Within transition-state theory on r2SCAN+rVV10, the reaction O-H* + MoCl5 → O-MoCl4* + HCl at a full inhibitor layer of acetic acid (bound by AcOH + OH* → C2H3O2* + H2O; 0.7 per nm²) on methylated a-SiO2 (SiOCH model) with 2.8 Si-CH3 and 1.4 OH per nm² (10 Pa gas pressure, 1.45 nm² cell) (remark: not checked against measurements; one patch of a glass that a learned potential made; the slab may have a lower form; with estimated vibrations) is found to have a log10 of the forward prefactor in s⁻¹ at 400 °C, with the adsorbed state as the initial state of 11.8 and a log10 of the forward rate constant from the adsorbed state (s⁻¹) at 400 °C of -3.1.

Within LDA, h-BN-like GaN with 8.33% La substitution on the cation sublattice, layers constrained to be planar (in-plane lattice fixed to that of wurtzite (0001) at -1% biaxial strain, one Ga44La4N48 special quasirandom structure) (remark: not checked against measurements) is found to have an a-axis lattice parameter of 3.190 Å and a lattice constant c of 5.520 Å.

the gas-phase reaction IrCp(C2Me2)(CO) → IrCp(CO) + butyne (C2Me2: 2-butyne, butyne: 2-butyne) was studied in PBE0-D3(BJ), where its reactant Ir-C distance to the leaving group equals 2.094 Å, its total Wiberg-Mayer bond order to the leaving ligand equals 1.09, its total Bader charge of the departing ligand in the reactant complex equals -0.13 e and its electronic dissociation energy with fragments kept at their geometries in the reactant equals 348 kJ/mol.

A Zn atom (bonded to 3 O; to 4 O without the defect; 3.39 Å from the defect) at an O vacancy holding one H (charge -1; as H on metal; the missing O was bonded to 1 In, 1 Ga and 2 Zn; nearest metals Zn at 1.9 Å, Ga at 1.9 Å, In at 2.2 Å, Zn at 2.3 Å and Zn at 3.4 Å) in amorphous InGaZnO_x (In/Ga/Zn molar ratio 5/1/6) was studied in r²SCAN (remark: not checked against measurements; a learned potential made the glass; it may ionize in a larger cell; metals trap two of the electrons, and in HSE06 such forms are almost never as stable as charge +1; without the cell's charged background, about 0.2 eV higher per unit of positive charge; with the core hole its sign may differ), where its initial-state zinc 1s core-electron binding energy minus its mean value in the film without defects equals 0.21 eV and its initial-state zinc 1s core-electron binding energy minus that of the same atom without the defect equals 0.22 eV.

Within r2SCAN+rVV10//rev-vdW-DF2, Al(C2H5)I(ads) → AlI(ads) + C2H5(ads) on mixed-terminated (Al/Sc) Al3Sc(111) (remark: the same calculation in rev-vdW-DF2 missed its lab check) is found to have an intrinsic activation energy of the surface step, from the adsorbed reactant of 1.10 eV.

An O atom (bonded to 3 In and 1 Zn; 2.79 Å from the defect) at interstitial H (charge -1; as H on metal; nearest metals In at 1.8 Å, Zn at 1.9 Å, Zn at 1.9 Å, Zn at 2.3 Å and Ga at 3.2 Å) in amorphous InGaZnO_x (In/Ga/Zn molar ratio 2/1/1) was studied in r²SCAN (remark: such values missed their lab check; a learned potential made the glass; usually not the lowest form at this charge), where its ¹⁷O NMR quadrupolar coupling parameter C_Q equals 3.80 MHz and its quadrupolar asymmetry parameter η_Q equals 0.27.

interstitial hydrogen near the interface between GeO2 and Ge(001) (0.8 Å deep in the amorphous GeO2 measured from interface #1, number of O bonds 1 for charge +1 e and 1 for charge -1 e) was studied in HSE06 (remark: one site in one model; a metastable level; includes a wider rearrangement of the stack; the H stays a proton, with its electrons on the stack's own atoms; this method missed its lab check; includes rebonding), where its vertical charge transition level above the Ge VBM (charge -1 → 0) equals -0.07 eV, its reorganisation energy released in charge state 0 after vertical charge transition from -1 equals 0.45 eV and its mass-weighted atomic displacement on charge capture or emission, ΔQ (0/-1) equals 7.3 amu^½ Å.

the gas-phase reaction ZnBr2 → ZnBr + Br was studied in a collision-limit estimate on CCSD(T)//PBE0-D3(BJ) with Lindemann falloff (remark: not checked against measurements), where its decadic logarithm of the maximum rate coefficient in s⁻¹ at 300 °C in 100 Pa of N2 equals -23.3.

the polar Pca2₁ phase of HfO2 with 3.12 cat.% La and F on 1.56% of anion sites (fully relaxed, one Hf31LaO63F SQS, lowest unconstrained polarization switching pathway found for 32 f.u.) was studied in HSE06 on r2SCAN+rVV10 geometries, where its calculated VBM–CBM gap (at the transition state) equals 6.08 eV.

Within PBE0-D3(BJ)//ωB97X-D3(BJ), the gas-phase dissociation SiMe3(StBu) → SiMe3 + StBu (remark: not checked against measurements) is found to have a BDE(0 K) of 3.72 eV.

Within transition-state theory on rev-vdW-DF2//r2SCAN+rVV10, methoxo(methyl)bis(methylcyclopentadienyl)hafnium adsorbed on a full inhibitor layer of bis(dimethylamino)dimethylsilane (bound by SiMe2(NMe2)2 → SiC6H17N2* + ½ H2; 1.9 per nm²), less one molecule per cell, on Ru(0001) (clean surface) (10 Pa gas pressure, 1.57 nm² cell) (remark: not checked against measurements; with estimated vibrations) is found to have a common logarithm of the fraction of sites occupied by the intact molecule at equilibrium at 250 °C, disregarding reactions of -5.0.

Within HSE06 (partly with r2SCAN force constants) + T-matrix and Boltzmann transport, a Mo(Si) center in Si (1×10^20 uncharged defects per cm³, each with 2 unpaired electrons) (remark: the same calculation in r2SCAN missed its lab check; leaves out scattering by the defect's spin or reorientation; from a small supercell, whose images affect the defect strongly) is found to have a mean inverse phonon lifetime at 1 THz from the defect mass difference alone of 0.17 ns⁻¹, a mean inverse phonon lifetime at 1.5 THz from the defect mass difference alone of 1.1 ns⁻¹, a mean inverse phonon lifetime at 2 THz from the defect mass difference alone of 5.3 ns⁻¹, a mean inverse phonon lifetime at 3 THz from the defect mass difference alone of 160 ns⁻¹, a mean inverse phonon lifetime at 4 THz from the defect mass difference alone of 93 ns⁻¹ and a mean inverse phonon lifetime at 6 THz from the defect mass difference alone of 52 ns⁻¹.